Computed values

## ordered In₀.₂₅Ga₀.₇₅Te₀.₅Se₀.₅ (P3m1)
PBE0 results
calculated largest energy gap near the Fermi level: 1.439 eV
calculated energy separation between the highest filled and lowest empty states: 1.439 eV

## (1 0 0) PbFCl-type NdSeF surface, 8.0 Å thick film
DFT-PBEsol results
E_vac − E_CBM: 4.79 eV

## CaPt2Ga2 (I4/mmm), (100) surface, 4.1 Å film
PET-OMat-S (machine-learned potential) results
surface energy: 0.91 J/m^2

## Sc₂RuNi intermetallic (P4/mmm), (1 1 0) surface, 13.5 Å thick film
DFT (LDA) results
electron work function: 4.18 eV

## CrRh intermetallic (Cmmm)
DFT-r2SCAN results
lattice parameter a: 5.717 Å
unit-cell parameter b: 6.621 Å
c: 2.670 Å
density: 10.18 g/cm3
average nearest-neighbor distance ⟨d_NN⟩: 2.382 Å

## lutetium palladium platinum silicide Lu₄Pd₃PtSi₄ (C2)
PET-MAD-S 1.6 (machine-learned potential) results
incompressibility: 113 GPa

## Ag₂TeSeS (Cm)
SG4 results
ΔE_f: 0.05 eV atom⁻¹

## calcium bismuth oxide Ca₄Bi₆O₁₃ (Pm)
DFT-HSE06 results
lattice parameter a: 7.240 Å
unit-cell parameter b: 17.54 Å
c: 5.932 Å